When Ag1 Hf2 Mo1 [Fm-3m] is calculated with HSE06 hybrid DFT, the density of states within about 0.2 eV of the Fermi level is 0.560 states/eV per atom and the mean Fermi velocity is 5.355 10⁵ m/s.
We ran PBEsol+SOC on MnGaAl [P42/mmc] and found that its density of states within about 0.2 eV of the Fermi level is 0.488 states/eV per atom, its largest spin moment on one atom is 1.440 μB and its largest orbital moment on one atom, in size is 0.014 μB.
When Al2 Au1 Ni3 Ti2 [P-4m2] is calculated with DFT-LDA, the density of states within about 0.2 eV of the Fermi level is 0.778 states/eV per atom.
We ran r2SCAN meta-GGA on Co2Al2Si [P-3m1] (+2% uniaxial strain along [0001]) and found that its density of states within about 0.2 eV of the Fermi level is 0.589 states/eV per atom, its energy relative to the unstrained cell is 4.170 meV/atom and its uniaxial stress, positive in tension is 5.229 GPa.
We ran HSE06 hybrid DFT on Cd1 Mg1 Pd2 [Fm-3m] and found that its density of states within about 0.2 eV of the Fermi level is 0.340 states/eV per atom and its mean Fermi velocity is 9.721 10⁵ m/s.
We ran HISS on Ge2 Ni1 Pd2 Ru1 [P-4m2] (+1.5% [001] uniaxial strain, lateral dimensions fixed) and found that its density of states within about 0.2 eV of the Fermi level is 0.437 states/eV per atom.
When Ca1 Cu2 Ga4 Y1 [Amm2] is calculated with DFT (PBEsol), the density of states within about 0.2 eV of the Fermi level is 0.293 states/eV per atom, the shear modulus (Hill average) is 51.80 GPa, the Young's modulus (Hill average) is 128.6 GPa, the Poisson's ratio (Hill average) is 0.242, the longitudinal speed of sound in a polycrystal is 4.868 km/s and the transverse speed of sound in a polycrystal is 2.841 km/s.
We ran r2SCAN+SOC on Ag1 C2 Ga1 V4 [P-6m2] and found that its density of states within about 0.2 eV of the Fermi level is 0.526 states/eV per atom.
When Ag1 Al3 Ti2 [Cmmm] (-1.5% biaxial strain parallel to (010)) is calculated with DFT (PBEsol), the density of states within about 0.2 eV of the Fermi level is 0.484 states/eV per atom, the energy relative to the unstrained cell is 4.847 meV/atom and the mean in-plane stress, positive in tension is -3.405 GPa.
When Ca2 P1 Rh3 [R-3m] is calculated with DFT (PBEsol), the density of states within about 0.2 eV of the Fermi level is 0.511 states/eV per atom, the shear modulus (Hill average) is 56.36 GPa, the Young's modulus (Hill average) is 148.8 GPa, the elastic constant C11 is 239.9 GPa, the elastic constant C12 is 83.82 GPa and the elastic constant C13 is 90.85 GPa.
We ran HSE06 hybrid DFT on CaAl2Cu4 [I4/mmm] (on the lattice of CaMg2Cu4) and found that its density of states within about 0.2 eV of the Fermi level is 0.264 states/eV per atom.
We ran DFT (PBEsol) on Au1 Cu1 Ge2 Sr1 [I-4m2] (+1.5% biaxial strain parallel to (001)) and found that its density of states within about 0.2 eV of the Fermi level is 0.315 states/eV per atom, its energy relative to the unstrained cell is 3.293 meV/atom and its mean in-plane stress, positive in tension is 1.801 GPa.
When Au1 Pt6 Sb1 [Fm-3m] is calculated with r2SCAN+D3(BJ), the density of states within about 0.2 eV of the Fermi level is 0.798 states/eV per atom.
We ran DFT-LDA on In1 Rh2 Zn1 [Fm-3m] (keeping the FeRh2In lattice) and found that its density of states within about 0.2 eV of the Fermi level is 0.306 states/eV per atom and its mean Fermi velocity is 6.938 10⁵ m/s.
When C1 Sb1 Sc2 [P63/mmc] is calculated with TM, the density of states within about 0.2 eV of the Fermi level is 0.281 states/eV per atom.
We ran r2SCAN+SOC on Ta2MoIr [Fm-3m] and found that its density of states within about 0.2 eV of the Fermi level is 0.641 states/eV per atom and its mean Fermi velocity is 4.043 10⁵ m/s.